Relaxed structures from a DFT study of the etch step (*N)SiF3 + ClF3(g) → *N(ClF2) + SiF4(g) (ClF3 breaking the last Si-N back bond; once the site has reacted with 2 HF) on β-Si3N4(0001) with 6.0 NH2 and 6.0 NH per nm²

They can include metastable forms and reference structures, such as a clean host or a free molecule. Learned potentials proposed many of the starting structures, and made any amorphous part.

A slab (ClF2H45N68Si44), relaxed in r2SCAN+rVV10 with the first 60 atoms held:
160
Lattice="13.1581 0 0 -6.5791 11.3953 0 0 0 22.5" pbc="T T F"
H 10.91 0.98 6
H 6.86 1.36 6
H 1.97 1.46 6
H 4.33 4.77 6
H 0.28 5.16 6
H 8.55 5.26 6
H -2.25 8.57 6
H 6.86 8.96 6
H 1.97 9.06 6
H 4.55 1.87 6.36
H -0.66 2.73 6.36
H 9.27 3 6.36
H -2.03 5.66 6.36
H 5.92 6.52 6.36
H 2.69 6.8 6.36
H 4.55 9.46 6.36
H -0.66 10.32 6.36
H -3.89 10.6 6.36
N 8.77 0 7.2
Si 10.49 0.21 7.2
Si 7.73 1.38 7.2
Si 1.52 2.21 7.2
N -0.2 2.39 7.2
N 4.61 2.43 7.2
N 8.75 2.78 7.2
N 2.19 3.8 7.2
Si 3.91 4.01 7.2
Si 1.15 5.18 7.2
Si 8.1 6.01 7.2
N -1.97 6.22 7.2
N 6.38 6.19 7.2
N 2.17 6.58 7.2
N 8.768 7.6 7.2
Si -2.67 7.81 7.2
Si 7.73 8.98 7.2
Si 1.52 9.8 7.2
N -0.2 9.99 7.2
N 4.61 10.02 7.2
N -4.41 10.38 7.2
N 4.39 0 8.65
N 10.98 1.02 8.65
N 1.97 1.37 8.65
N 6.78 1.41 8.65
Si 5.06 1.59 8.65
Si -1.15 2.42 8.65
Si 9.25 3.59 8.65
N -2.19 3.8 8.65
N 4.41 4.82 8.65
N 0.2 5.2 8.65
N 8.55 5.17 8.65
Si -1.52 5.39 8.65
Si 5.43 6.22 8.65
Si 2.67 7.38 8.65
N 4.39 7.6 8.65
N -2.17 8.62 8.65
N 1.97 8.97 8.65
N 6.78 9 8.65
Si 5.06 9.19 8.65
Si -1.15 10.02 8.65
Si -3.91 11.18 8.65
N 8.77 0.005 10.136
Si 10.492 0.204 10.106
Si 7.734 1.395 10.105
Si 1.5 2.211 10.099
N -0.223 2.408 10.097
N 4.63 2.419 10.094
N 8.758 2.795 10.096
Si 3.921 3.996 10.115
Si 1.156 5.189 10.116
Si 8.091 6.002 10.103
N -1.953 6.216 10.093
N 6.365 6.189 10.09
N 2.182 6.588 10.096
N -4.382 7.588 10.131
Si -2.663 7.801 10.104
Si 7.741 8.976 10.101
Si 1.508 9.809 10.102
N -0.215 9.986 10.096
N 4.618 10.015 10.094
N -4.379 10.358 10.086
N 2.197 3.806 10.193
N 2.004 1.321 11.442
Si 5.064 1.569 11.547
Si 5.433 6.233 11.549
Si 2.682 7.413 11.541
Si -3.897 11.165 11.547
N 10.993 1.003 11.56
N 6.788 1.427 11.561
Si -1.161 2.413 11.568
Si 9.246 3.599 11.56
N -2.194 3.801 11.648
N 4.433 4.806 11.576
N 0.214 5.228 11.583
N 8.536 5.174 11.556
Si -1.523 5.386 11.556
N 4.393 7.609 11.64
N -2.164 8.598 11.558
N 1.958 8.974 11.555
N 6.802 9.014 11.555
Si 5.088 9.198 11.555
Si -1.15 9.994 11.563
N -2.178 11.376 11.66
H 2.095 1.873 12.283
N 4.499 2.441 12.913
N 8.751 2.72 12.939
N -2.057 6.251 12.924
N 6.448 6.258 12.911
N 2.206 6.504 12.912
N -0.145 9.992 12.943
N 4.573 10.059 12.936
N -4.435 10.352 12.943
Si 10.475 0.23 13.026
Si 7.718 1.359 13.023
N -0.191 2.476 12.956
Si 8.133 6.028 13.012
Si -2.684 7.845 13.03
Si 7.721 8.981 13.033
Si 1.547 9.799 13.026
Si 4.083 4.075 13.088
Si 1.065 5.255 13.077
N -4.384 7.618 13.187
N 2.19 11.392 13.182
H 0.413 1.726 13.257
N 2.308 3.989 13.543
H 4.131 1.812 13.62
H 9.504 2.676 13.625
H -2.502 5.621 13.591
H 2.909 6.543 13.645
H 6.098 6.914 13.607
H 4.2 9.421 13.637
H -0.507 10.64 13.64
H -0.501 3.066 13.716
H -3.824 10.496 13.74
N 6.71 1.3 14.424
F 2.019 1.408 14.398
N 8.672 5.186 14.419
H -0.703 5.893 14.43
N -2.214 8.703 14.445
N 6.72 8.891 14.439
N 2.111 8.964 14.43
N 10.873 1.109 14.461
N 4.633 4.864 14.482
N 0.08 5.256 14.464
H 6.078 2.069 14.594
H 8.377 4.23 14.55
H 5.596 5.125 14.597
H 1.743 8.045 14.629
H -1.233 8.868 14.611
H 6.105 9.675 14.608
H 11.836 1.314 14.674
Cl 2.141 3.226 14.942
H 10.386 0.784 15.285
H 7.188 1.036 15.275
H 4.059 4.941 15.311
H 0.578 5.286 15.347
H 8.643 5.712 15.281
H -2.695 8.433 15.291
H 7.231 8.658 15.28
H 2.134 9.525 15.269
F 2.31 4.773 16.127

A slab (ClF2H45N68Si44), relaxed in r2SCAN+rVV10 with the first 60 atoms held:
160
Lattice="13.1581 0 0 -6.5791 11.3953 0 0 0 22.5" pbc="T T F"
H 10.91 0.98 6
H 6.86 1.36 6
H 1.97 1.46 6
H 4.33 4.77 6
H 0.28 5.16 6
H 8.55 5.26 6
H -2.25 8.57 6
H 6.86 8.96 6
H 1.97 9.06 6
H 4.55 1.87 6.36
H -0.66 2.73 6.36
H 9.27 3 6.36
H -2.03 5.66 6.36
H 5.92 6.52 6.36
H 2.69 6.8 6.36
H 4.55 9.46 6.36
H -0.66 10.32 6.36
H -3.89 10.6 6.36
N 8.77 0 7.2
Si 10.49 0.21 7.2
Si 7.73 1.38 7.2
Si 1.52 2.21 7.2
N -0.2 2.39 7.2
N 4.61 2.43 7.2
N 8.75 2.78 7.2
N 2.19 3.8 7.2
Si 3.91 4.01 7.2
Si 1.15 5.18 7.2
Si 8.1 6.01 7.2
N -1.97 6.22 7.2
N 6.38 6.19 7.2
N 2.17 6.58 7.2
N 8.768 7.6 7.2
Si -2.67 7.81 7.2
Si 7.73 8.98 7.2
Si 1.52 9.8 7.2
N -0.2 9.99 7.2
N 4.61 10.02 7.2
N -4.41 10.38 7.2
N 4.39 0 8.65
N 10.98 1.02 8.65
N 1.97 1.37 8.65
N 6.78 1.41 8.65
Si 5.06 1.59 8.65
Si -1.15 2.42 8.65
Si 9.25 3.59 8.65
N -2.19 3.8 8.65
N 4.41 4.82 8.65
N 0.2 5.2 8.65
N 8.55 5.17 8.65
Si -1.52 5.39 8.65
Si 5.43 6.22 8.65
Si 2.67 7.38 8.65
N 4.39 7.6 8.65
N -2.17 8.62 8.65
N 1.97 8.97 8.65
N 6.78 9 8.65
Si 5.06 9.19 8.65
Si -1.15 10.02 8.65
Si -3.91 11.18 8.65
N 8.77 0.006 10.136
Si 10.492 0.206 10.106
Si 7.736 1.397 10.105
Si 1.502 2.209 10.101
N -0.221 2.407 10.098
N 4.632 2.422 10.093
N 8.76 2.796 10.098
Si 3.922 3.998 10.115
Si 1.156 5.189 10.116
Si 8.09 6.003 10.101
N -1.952 6.219 10.092
N 6.364 6.187 10.09
N 2.182 6.587 10.097
N 8.774 7.588 10.119
Si -2.666 7.804 10.104
Si 7.738 8.972 10.099
Si 1.508 9.81 10.101
N -0.213 9.984 10.095
N 4.616 10.015 10.093
N -4.379 10.355 10.092
N 2.197 3.805 10.196
N 2.011 1.324 11.449
Si 5.069 1.571 11.543
Si 2.68 7.413 11.541
N 6.795 8.995 11.547
Si -3.888 11.165 11.548
N 10.996 1.006 11.561
N 6.791 1.433 11.562
Si -1.161 2.419 11.567
Si 9.244 3.605 11.561
N -2.195 3.806 11.648
N 4.433 4.807 11.578
N 0.213 5.23 11.582
N 8.536 5.178 11.554
Si -1.525 5.393 11.555
Si 5.435 6.235 11.551
N 4.39 7.607 11.642
N -2.178 8.608 11.556
N 1.959 8.976 11.555
Si 5.086 9.196 11.552
Si -1.151 9.992 11.561
N -2.17 11.381 11.647
H 2.135 1.892 12.275
N 4.492 2.44 12.909
N 8.748 2.73 12.943
N -2.041 6.265 12.923
N 6.447 6.252 12.915
N 2.202 6.505 12.913
N -0.142 10.001 12.939
N 4.575 10.06 12.934
Si 10.48 0.233 13.026
Si 7.722 1.364 13.024
N -0.185 2.497 12.953
Si 8.138 6.04 13.008
Si -2.686 7.847 13.042
Si 7.718 8.99 13.026
Si 1.549 9.805 13.024
N -4.437 10.365 12.954
Si 4.088 4.074 13.087
Si 1.052 5.266 13.079
N -4.389 7.634 13.145
N 8.774 0.002 13.184
H 0.425 1.752 13.255
H 4.156 1.811 13.632
H 9.496 2.699 13.635
N 2.304 3.993 13.552
H -2.47 5.638 13.605
H 6.101 6.913 13.61
H 4.203 9.423 13.636
H -0.501 10.649 13.637
H -0.524 3.062 13.719
H 2.892 6.561 13.656
H -4.414 10.977 13.765
F 1.976 1.348 14.432
N 6.71 1.303 14.425
N 8.692 5.224 14.418
N 6.736 8.917 14.442
N 2.11 8.968 14.43
N 10.886 1.108 14.46
N 4.639 4.851 14.487
N 0.086 5.274 14.478
H -0.694 5.916 14.468
N -2.169 8.518 14.533
H 6.098 2.087 14.603
H 8.394 4.281 14.61
H 5.597 5.134 14.587
H 1.721 8.061 14.64
H -1.189 8.765 14.578
H 6.099 9.68 14.618
H 11.851 1.301 14.678
Cl 2.135 3.239 14.946
H -2.716 9.293 14.881
H 10.392 0.793 15.284
H 7.191 1.034 15.273
H 4.074 4.925 15.322
H 8.788 5.782 15.254
H 7.243 8.664 15.279
H 2.136 9.538 15.265
H 0.588 5.289 15.359
F 2.325 4.733 16.165

A slab (ClF6H45N68Si45), relaxed in r2SCAN+rVV10 with the first 60 atoms held:
165
Lattice="13.1581 0 0 -6.5791 11.3953 0 0 0 27.5" pbc="T T F"
H 10.91 0.98 6
H 6.86 1.36 6
H 1.97 1.46 6
H 4.33 4.77 6
H 0.28 5.16 6
H 8.55 5.26 6
H -2.25 8.57 6
H 6.86 8.96 6
H 1.97 9.06 6
H 4.55 1.87 6.36
H -0.66 2.73 6.36
H 9.27 3 6.36
H -2.03 5.66 6.36
H 5.92 6.52 6.36
H 2.69 6.8 6.36
H 4.55 9.46 6.36
H -0.66 10.32 6.36
H -3.89 10.6 6.36
N 8.77 0 7.2
Si 10.49 0.21 7.2
Si 7.73 1.38 7.2
Si 1.52 2.21 7.2
N -0.2 2.39 7.2
N 4.61 2.43 7.2
N 8.75 2.78 7.2
N 2.19 3.8 7.2
Si 3.91 4.01 7.2
Si 1.15 5.18 7.2
Si 8.1 6.01 7.2
N -1.97 6.22 7.2
N 6.38 6.19 7.2
N 2.17 6.58 7.2
N 8.768 7.6 7.2
Si -2.67 7.81 7.2
Si 7.73 8.98 7.2
Si 1.52 9.8 7.2
N -0.2 9.99 7.2
N 4.61 10.02 7.2
N -4.41 10.38 7.2
N 4.39 0 8.65
N 10.98 1.02 8.65
N 1.97 1.37 8.65
N 6.78 1.41 8.65
Si 5.06 1.59 8.65
Si -1.15 2.42 8.65
Si 9.25 3.59 8.65
N -2.19 3.8 8.65
N 4.41 4.82 8.65
N 0.2 5.2 8.65
N 8.55 5.17 8.65
Si -1.52 5.39 8.65
Si 5.43 6.22 8.65
Si 2.67 7.38 8.65
N 4.39 7.6 8.65
N -2.17 8.62 8.65
N 1.97 8.97 8.65
N 6.78 9 8.65
Si 5.06 9.19 8.65
Si -1.15 10.02 8.65
Si -3.91 11.18 8.65
Si 10.493 0.201 10.105
Si 7.741 1.391 10.101
Si 1.501 2.21 10.097
N -0.223 2.406 10.097
N 4.631 2.423 10.093
N 8.758 2.796 10.096
Si 3.922 4 10.116
Si 1.157 5.183 10.115
Si 8.087 6.006 10.102
N -1.933 6.22 10.102
N 6.359 6.183 10.092
N 2.175 6.586 10.096
N -4.38 7.592 10.124
Si -2.66 7.801 10.104
Si 7.742 8.981 10.103
Si 1.509 9.805 10.102
N -0.213 9.989 10.092
N 4.619 10.012 10.094
N -4.387 10.373 10.093
N 2.194 11.394 10.13
N 2.198 3.801 10.185
N 2.003 1.339 11.462
Si 5.08 1.578 11.54
Si 2.672 7.4 11.549
N -2.162 8.609 11.55
N 10.985 1.005 11.559
N 6.798 1.418 11.553
Si -1.18 2.422 11.551
Si 9.236 3.611 11.558
N 10.955 3.813 11.648
N 4.404 4.807 11.586
N 0.234 5.188 11.603
N 8.537 5.186 11.554
Si -1.504 5.388 11.566
Si 5.424 6.223 11.553
N 4.387 7.603 11.642
N 1.948 8.962 11.557
N 6.806 9.023 11.557
Si 5.088 9.191 11.554
Si -1.148 10.003 11.556
Si -3.893 11.176 11.556
N -2.174 11.387 11.658
H 2.231 1.96 12.23
N -0.199 2.515 12.944
N 4.541 2.452 12.906
N 8.741 2.73 12.935
N -2.013 6.272 12.94
N 6.454 6.275 12.903
N 2.215 6.467 12.92
N -0.144 10.005 12.938
N 4.577 10.057 12.929
Si 10.472 0.22 13.027
Si 7.721 1.363 13.018
Si 8.138 6.037 13.017
Si -2.674 7.862 13.026
Si 7.73 8.99 13.035
Si 1.548 9.803 13.02
N -4.426 10.374 12.965
H 0.393 1.711 13.105
Si 4.015 4.061 13.097
Si 1.173 5.115 13.057
N -4.371 7.627 13.17
N 2.186 11.394 13.168
H 9.477 2.724 13.638
N 2.297 3.885 13.612
H -2.477 5.653 13.606
H 2.979 6.456 13.595
H 6.115 6.954 13.585
H 4.22 9.426 13.644
H -0.502 10.666 13.625
H 4.409 1.829 13.692
H -3.722 10.377 13.701
H -0.744 2.698 13.777
H -0.502 6.238 14.211
N 6.726 1.306 14.432
N 4.616 4.964 14.428
H 5.595 5.212 14.422
N 8.674 5.205 14.413
N -2.23 8.776 14.417
N 6.727 8.88 14.436
N 2.123 8.966 14.414
N 10.867 1.06 14.467
N 0.149 5.495 14.495
H -1.246 8.965 14.537
H 8.39 4.26 14.612
H 1.818 8.018 14.57
H 6.12 9.663 14.631
H 6.182 2.12 14.677
H 11.802 1.179 14.821
F 1.339 1.663 15.038
Si 2.154 3.01 15.05
H 10.222 0.958 15.236
H 8.907 5.726 15.245
H 7.19 0.944 15.253
H 0.742 5.823 15.253
H -2.606 8.378 15.269
H 7.233 8.612 15.27
H 2.137 9.496 15.273
H 4.311 4.704 15.354
F 3.581 2.502 15.541
F -0.749 2.982 15.821
Cl -1.398 4.63 15.858
F -2.054 6.299 15.976
F 1.681 3.914 16.256
F 10.492 4.079 16.919

A slab (ClF6H45N68Si45), relaxed in r2SCAN+rVV10 with the first 60 atoms held:
165
Lattice="13.1581 0 0 -6.5791 11.3953 0 0 0 27.5" pbc="T T F"
H 10.91 0.98 6
H 6.86 1.36 6
H 1.97 1.46 6
H 4.33 4.77 6
H 0.28 5.16 6
H 8.55 5.26 6
H -2.25 8.57 6
H 6.86 8.96 6
H 1.97 9.06 6
H 4.55 1.87 6.36
H -0.66 2.73 6.36
H 9.27 3 6.36
H -2.03 5.66 6.36
H 5.92 6.52 6.36
H 2.69 6.8 6.36
H 4.55 9.46 6.36
H -0.66 10.32 6.36
H -3.89 10.6 6.36
N 8.77 0 7.2
Si 10.49 0.21 7.2
Si 7.73 1.38 7.2
Si 1.52 2.21 7.2
N -0.2 2.39 7.2
N 4.61 2.43 7.2
N 8.75 2.78 7.2
N 2.19 3.8 7.2
Si 3.91 4.01 7.2
Si 1.15 5.18 7.2
Si 8.1 6.01 7.2
N -1.97 6.22 7.2
N 6.38 6.19 7.2
N 2.17 6.58 7.2
N 8.768 7.6 7.2
Si -2.67 7.81 7.2
Si 7.73 8.98 7.2
Si 1.52 9.8 7.2
N -0.2 9.99 7.2
N 4.61 10.02 7.2
N -4.41 10.38 7.2
N 4.39 0 8.65
N 10.98 1.02 8.65
N 1.97 1.37 8.65
N 6.78 1.41 8.65
Si 5.06 1.59 8.65
Si -1.15 2.42 8.65
Si 9.25 3.59 8.65
N -2.19 3.8 8.65
N 4.41 4.82 8.65
N 0.2 5.2 8.65
N 8.55 5.17 8.65
Si -1.52 5.39 8.65
Si 5.43 6.22 8.65
Si 2.67 7.38 8.65
N 4.39 7.6 8.65
N -2.17 8.62 8.65
N 1.97 8.97 8.65
N 6.78 9 8.65
Si 5.06 9.19 8.65
Si -1.15 10.02 8.65
Si -3.91 11.18 8.65
N 8.768 0.008 10.125
Si 10.487 0.204 10.102
Si 7.736 1.399 10.104
Si 1.5 2.211 10.096
N -0.223 2.4 10.093
N 4.632 2.422 10.094
N 8.761 2.799 10.1
Si 3.916 3.999 10.121
Si 1.154 5.186 10.124
Si 8.092 6 10.104
N -1.938 6.212 10.103
N 6.362 6.185 10.101
N 2.174 6.59 10.093
N -4.38 7.59 10.12
Si -2.656 7.793 10.106
Si 7.747 8.977 10.088
Si 1.507 9.814 10.097
N -0.216 9.986 10.096
N 4.616 10.016 10.091
N -4.383 10.367 10.092
N 2.195 3.801 10.176
N 2.001 1.33 11.453
Si 5.072 1.569 11.543
Si 2.673 7.42 11.533
N 1.963 8.989 11.548
N 6.799 9.025 11.542
Si 5.078 9.193 11.546
N 10.988 0.993 11.558
N 6.794 1.424 11.56
Si -1.166 2.402 11.556
Si 9.252 3.607 11.562
N 4.391 4.805 11.601
N 0.241 5.211 11.61
N 8.553 5.185 11.556
Si -1.494 5.379 11.57
Si 5.412 6.22 11.553
N 4.387 7.61 11.621
N -2.161 8.593 11.559
Si -1.149 9.988 11.563
Si -3.893 11.176 11.552
N -2.185 3.797 11.651
N -2.176 11.373 11.659
H 2.119 1.936 12.257
N -0.184 2.426 12.936
N 4.506 2.429 12.904
N 8.747 2.736 12.947
N -2.048 6.24 12.935
N 6.438 6.264 12.909
N 2.217 6.54 12.912
N -0.149 9.985 12.946
N 4.572 10.042 12.948
Si 10.479 0.231 13.033
Si 7.721 1.366 13.025
Si 8.122 6.024 13.017
Si -2.67 7.832 13.034
Si 7.763 8.968 12.969
Si 1.543 9.808 13.018
N -4.438 10.373 12.968
Si 3.972 4.03 13.099
Si 1.146 5.224 13.101
N -4.38 7.614 13.13
N 8.773 0.002 13.174
H 0.308 1.587 13.204
H 4.224 1.797 13.643
H 9.493 2.704 13.641
N 2.278 3.959 13.602
H -2.5 5.616 13.604
H 2.927 6.614 13.632
H 4.087 9.412 13.591
H -0.514 10.627 13.648
H -0.589 2.887 13.737
H -3.73 10.371 13.701
H 5.891 6.17 13.759
N 6.719 1.283 14.425
H -0.692 5.913 14.367
N -2.266 8.705 14.45
N 2.124 8.975 14.424
H 6.029 9.727 14.404
N 10.888 1.085 14.475
N 4.702 4.769 14.492
N 8.63 5.247 14.456
N 0.13 5.334 14.478
N 6.778 9.034 14.462
H 6.048 2.01 14.619
H 8.404 4.285 14.65
H 1.725 8.066 14.609
H 5.653 4.516 14.726
H -1.299 8.884 14.667
H 11.847 1.178 14.779
H 6.402 8.143 14.768
Si 2.028 3.248 15.118
H 10.318 0.814 15.266
H 7.171 0.974 15.274
H 4.158 4.878 15.335
H 8.668 5.832 15.283
H -2.802 8.444 15.271
H 2.11 9.54 15.263
F 3.085 2.092 15.359
H 0.569 5.51 15.371
F 0.644 2.608 15.49
F -5.924 11.272 15.831
Cl -5.243 9.649 16.101
F 2.298 4.295 16.289
F 8.522 7.91 16.257
F -4.299 10.193 17.478

A slab (ClF6H45N68Si45), relaxed in r2SCAN+rVV10 with the first 60 atoms held:
165
Lattice="13.1581 0 0 -6.5791 11.3953 0 0 0 27.5" pbc="T T F"
H 10.91 0.98 6
H 6.86 1.36 6
H 1.97 1.46 6
H 4.33 4.77 6
H 0.28 5.16 6
H 8.55 5.26 6
H -2.25 8.57 6
H 6.86 8.96 6
H 1.97 9.06 6
H 4.55 1.87 6.36
H -0.66 2.73 6.36
H 9.27 3 6.36
H -2.03 5.66 6.36
H 5.92 6.52 6.36
H 2.69 6.8 6.36
H 4.55 9.46 6.36
H -0.66 10.32 6.36
H -3.89 10.6 6.36
N 8.77 0 7.2
Si 10.49 0.21 7.2
Si 7.73 1.38 7.2
Si 1.52 2.21 7.2
N -0.2 2.39 7.2
N 4.61 2.43 7.2
N 8.75 2.78 7.2
N 2.19 3.8 7.2
Si 3.91 4.01 7.2
Si 1.15 5.18 7.2
Si 8.1 6.01 7.2
N -1.97 6.22 7.2
N 6.38 6.19 7.2
N 2.17 6.58 7.2
N 8.768 7.6 7.2
Si -2.67 7.81 7.2
Si 7.73 8.98 7.2
Si 1.52 9.8 7.2
N -0.2 9.99 7.2
N 4.61 10.02 7.2
N -4.41 10.38 7.2
N 4.39 0 8.65
N 10.98 1.02 8.65
N 1.97 1.37 8.65
N 6.78 1.41 8.65
Si 5.06 1.59 8.65
Si -1.15 2.42 8.65
Si 9.25 3.59 8.65
N -2.19 3.8 8.65
N 4.41 4.82 8.65
N 0.2 5.2 8.65
N 8.55 5.17 8.65
Si -1.52 5.39 8.65
Si 5.43 6.22 8.65
Si 2.67 7.38 8.65
N 4.39 7.6 8.65
N -2.17 8.62 8.65
N 1.97 8.97 8.65
N 6.78 9 8.65
Si 5.06 9.19 8.65
Si -1.15 10.02 8.65
Si -3.91 11.18 8.65
N 8.767 0.001 10.125
Si 10.487 0.198 10.101
Si 7.737 1.395 10.103
Si 1.501 2.216 10.095
N -0.223 2.396 10.091
N 4.634 2.425 10.091
N 8.757 2.798 10.096
Si 3.92 4.001 10.119
Si 1.159 5.19 10.12
Si 8.083 6.002 10.104
N -1.936 6.216 10.102
N 6.358 6.183 10.097
N 2.175 6.596 10.099
N -4.378 7.589 10.128
Si -2.66 7.795 10.096
Si 7.739 8.978 10.105
Si 1.508 9.807 10.102
N -0.216 9.984 10.097
N 4.618 10.012 10.095
N -4.381 10.364 10.094
N 2.196 3.806 10.175
N 2.014 1.345 11.452
Si 5.077 1.585 11.545
Si -1.174 2.396 11.547
Si -3.891 11.185 11.543
N 10.973 0.997 11.552
N 6.798 1.425 11.559
Si 9.244 3.606 11.558
N 10.967 3.793 11.636
N 4.4 4.803 11.591
N 0.238 5.207 11.604
N 8.536 5.182 11.558
Si -1.491 5.362 11.552
Si 5.413 6.219 11.558
Si 2.673 7.415 11.552
N 4.389 7.611 11.639
N -2.148 8.598 11.562
N 1.938 8.977 11.564
N 6.808 9.02 11.562
Si 5.09 9.197 11.559
Si -1.146 10.014 11.559
N -2.173 11.387 11.642
H 2.187 1.965 12.236
N -0.196 2.429 12.922
N 4.518 2.44 12.91
N 8.749 2.744 12.944
N -2.074 6.203 12.925
N 6.441 6.265 12.911
N 2.213 6.52 12.93
N 4.58 10.066 12.938
N -4.431 10.382 12.95
Si 10.472 0.232 13.029
Si 7.723 1.381 13.028
Si 8.118 6.032 13.015
Si -2.706 7.781 12.962
Si 7.721 9.004 13.047
Si 1.541 9.813 13.033
N -0.171 10.028 12.974
Si 3.989 4.049 13.102
Si 1.156 5.188 13.088
N 8.762 0.007 13.176
H 0.359 1.625 13.165
N -4.381 7.631 13.155
H -2.603 5.577 13.542
H 9.495 2.709 13.639
N 2.282 3.923 13.582
H 2.979 6.503 13.6
H 6.089 6.913 13.616
H -0.468 10.797 13.585
H 4.272 1.807 13.663
H -0.552 2.915 13.729
H 4.238 9.434 13.659
H -3.949 10.697 13.785
H -0.776 5.689 14.3
H -1.183 9.07 14.258
N 6.724 1.303 14.423
N 4.617 4.903 14.448
N 8.696 5.245 14.431
N 2.097 8.976 14.431
N 10.862 1.109 14.464
H 5.604 5.093 14.512
N 0.111 5.23 14.456
N -1.985 8.456 14.477
N 6.754 8.888 14.462
H 6.061 2.03 14.639
H 8.399 4.304 14.639
H 1.808 8.02 14.573
H 11.817 1.273 14.74
H 6.151 9.665 14.687
Si 2.044 3.254 15.115
H -1.669 7.691 15.068
F -2.492 10.98 15.16
H 10.313 0.833 15.267
H 7.131 0.919 15.262
H 0.513 5.512 15.339
H 8.744 5.831 15.256
H 7.27 8.594 15.284
H 2.087 9.501 15.293
F 3.23 2.259 15.447
F 0.752 2.409 15.435
H 4.185 4.837 15.356
Cl -3.2 9.429 15.795
F 2.13 4.339 16.277
F -3.81 7.787 16.297
F -4.278 10.276 16.924

A slab (ClF6H45N68Si45), relaxed in r2SCAN+rVV10 with the first 60 atoms held:
165
Lattice="13.1581 0 0 -6.5791 11.3953 0 0 0 27.5" pbc="T T F"
H 10.91 0.98 6
H 6.86 1.36 6
H 1.97 1.46 6
H 4.33 4.77 6
H 0.28 5.16 6
H 8.55 5.26 6
H -2.25 8.57 6
H 6.86 8.96 6
H 1.97 9.06 6
H 4.55 1.87 6.36
H -0.66 2.73 6.36
H 9.27 3 6.36
H -2.03 5.66 6.36
H 5.92 6.52 6.36
H 2.69 6.8 6.36
H 4.55 9.46 6.36
H -0.66 10.32 6.36
H -3.89 10.6 6.36
N 8.77 0 7.2
Si 10.49 0.21 7.2
Si 7.73 1.38 7.2
Si 1.52 2.21 7.2
N -0.2 2.39 7.2
N 4.61 2.43 7.2
N 8.75 2.78 7.2
N 2.19 3.8 7.2
Si 3.91 4.01 7.2
Si 1.15 5.18 7.2
Si 8.1 6.01 7.2
N -1.97 6.22 7.2
N 6.38 6.19 7.2
N 2.17 6.58 7.2
N 8.768 7.6 7.2
Si -2.67 7.81 7.2
Si 7.73 8.98 7.2
Si 1.52 9.8 7.2
N -0.2 9.99 7.2
N 4.61 10.02 7.2
N -4.41 10.38 7.2
N 4.39 0 8.65
N 10.98 1.02 8.65
N 1.97 1.37 8.65
N 6.78 1.41 8.65
Si 5.06 1.59 8.65
Si -1.15 2.42 8.65
Si 9.25 3.59 8.65
N -2.19 3.8 8.65
N 4.41 4.82 8.65
N 0.2 5.2 8.65
N 8.55 5.17 8.65
Si -1.52 5.39 8.65
Si 5.43 6.22 8.65
Si 2.67 7.38 8.65
N 4.39 7.6 8.65
N -2.17 8.62 8.65
N 1.97 8.97 8.65
N 6.78 9 8.65
Si 5.06 9.19 8.65
Si -1.15 10.02 8.65
Si -3.91 11.18 8.65
N 8.772 0.004 10.108
Si 10.496 0.199 10.109
Si 7.741 1.401 10.106
Si 1.495 2.224 10.089
N -0.229 2.39 10.102
N 4.643 2.427 10.091
N 8.759 2.803 10.102
N 2.197 3.808 10.137
Si 3.924 4 10.117
Si 1.154 5.195 10.123
Si 8.078 5.997 10.106
N -1.932 6.218 10.101
N 6.355 6.178 10.101
N 2.168 6.598 10.094
N 8.773 7.586 10.105
Si -2.659 7.792 10.104
Si 7.739 8.979 10.103
Si 1.508 9.804 10.102
N -0.212 9.984 10.087
N 4.622 10.011 10.102
N -4.385 10.367 10.085
N 2.043 1.369 11.436
N -2.193 8.619 11.547
Si -1.163 10.004 11.541
Si -3.876 11.201 11.523
N 4.414 0.003 11.6
N 10.968 1 11.567
N 6.811 1.413 11.563
Si 5.088 1.591 11.553
Si -1.183 2.416 11.573
Si 9.249 3.614 11.571
N -2.196 3.813 11.636
N 4.382 4.8 11.58
N 0.248 5.177 11.597
N 8.533 5.19 11.562
Si -1.48 5.384 11.572
Si 5.404 6.205 11.568
Si 2.667 7.403 11.558
N 4.384 7.597 11.613
N 1.969 8.988 11.552
N 6.808 9.005 11.561
Si 5.085 9.173 11.563
H 2.132 1.935 12.279
N 4.562 2.46 12.911
N 8.755 2.72 12.935
N -2.038 6.28 12.903
N 6.437 6.277 12.911
N 2.205 6.493 12.909
N -0.149 10.015 12.89
N 4.557 10.036 12.933
N -4.429 10.403 12.901
N -0.265 2.436 12.974
Si 8.126 6.054 13.027
Si -2.687 7.857 13.045
Si 1.544 9.804 13.044
Si 10.474 0.227 13.067
Si 7.727 1.349 13.056
Si 3.93 4.05 13.109
Si 1.168 5.13 13.12
N -4.384 7.638 13.118
Si 7.753 9.017 13.063
H 0.438 1.765 13.242
N 2.195 11.386 13.151
N 2.255 3.842 13.523
H 4.393 1.859 13.713
H 9.429 2.77 13.699
H -0.518 3.06 13.729
H -2.349 5.666 13.655
H 2.889 6.575 13.661
H 5.98 6.645 13.745
H -0.607 10.38 13.718
H 4.598 9.506 13.804
H -4.258 10.919 13.759
F 2.064 1.409 14.244
N 4.534 4.903 14.444
N 0.082 5.237 14.431
N 8.653 5.238 14.44
H -0.583 5.994 14.442
N 10.887 1.015 14.524
N 6.761 1.3 14.464
N -2.207 8.659 14.465
N 1.877 8.977 14.471
N 6.99 9.183 14.545
H 8.306 4.31 14.632
H 5.497 5.101 14.646
H 1.69 8 14.616
H 11.808 1.385 14.707
H 6.152 2.056 14.739
H -1.262 8.669 14.811
H 6.563 10.047 14.84
Si 2.111 2.912 15.057
H 6.651 8.398 15.097
H -2.888 8.8 15.195
H 10.537 0.514 15.34
H 7.196 0.877 15.274
H 3.983 4.9 15.293
H 0.483 5.072 15.346
H 8.632 5.802 15.281
H 2.317 9.434 15.268
F 0.644 2.559 15.641
F 3.52 2.41 15.688
F 5.663 7.145 15.866
F 2.168 4.265 16.031
Cl 4.505 8.597 16.219
F 3.419 10.095 16.46
